DFT results

r2SCAN with spin–orbit coupling run on Cu2GaAlSe4 (space group I-4), holes (remark: The undoped crystal's own electrons and holes change the coefficient by 10 μV/K or more up to 10¹⁸ per cm³ at 900 K, and the second set's often at heavier doping and lower temperature too. Those values hang on the gap, and on giving electrons and holes the same relaxation time. r2SCAN usually makes a gap too narrow. HSE06 gives these bands a gap of 1.73 eV) finished: Seebeck coefficient at 600 K (doping 1e+18 per cm³) = 661 μV/K, Seebeck coefficient at 600 K (doping 1e+19 per cm³) = 464 μV/K, Seebeck coefficient at 600 K (doping 1e+20 per cm³) = 280 μV/K, Seebeck coefficient at 600 K (doping 1e+21 per cm³) = 136 μV/K